First-principles data

rhombohedral BiCd2O6Y [R3, no. 146] was studied in HSE06 hybrid DFT, where its calculated smallest direct gap equals 2.583 eV. Within DFT-LDA, tetragonal Al2MgSe4 [P-42m, no. 111] is found to have a calculated smallest direct gap of 2.191 eV. Within r2SCAN meta-GGA, orthorhombic Ba2O3Zn [Immm, no. 71] is found to have a calculated smallest direct gap of 1.241 eV. Within GGA-PBEsol, rhombohedral AsBaBiO6Sr [R3, no. 146] is found to have a calculated smallest direct gap of 2.486 eV. rhombohedral F6In2RbY [R3, no. 146] was studied in DD-RSH-CAM, where its calculated smallest direct gap equals 5.865 eV. Within WC, BeCdSi2As4 [I-4] (-0.75% uniaxial strain along [001]) is found to have a calculated smallest direct gap of 1.150 eV. Within DSH, tetragonal MgS [P42/mnm, no. 136] is found to have a calculated smallest direct gap of 5.605 eV. Within DFT-LDA, hexagonal La2RbSe4Tl [P-6m2, no. 187] (with the lattice vectors of RbY2TlSe4) is found to have a calculated smallest direct gap of 1.926 eV. monoclinic Cl2PZn2 [C2/m, no. 12] was studied in WC, where its calculated smallest direct gap equals 2.632 eV. Within HSE06 hybrid DFT, monoclinic CsGaSe2 [C2/c, no. 15] is found to have a calculated smallest direct gap of 3.560 eV. Experiment gives CSi (cubic, F-43m) a smallest direct gap of 6.0 eV (300 K). Within HSE06 hybrid DFT, trigonal CSi [P3m1, no. 156] is found to have a calculated smallest direct gap of 3.860 eV. Within HSE06 hybrid DFT, orthorhombic Ba2BiInS5 [Cmc21, no. 36] is found to have a calculated smallest direct gap of 2.828 eV.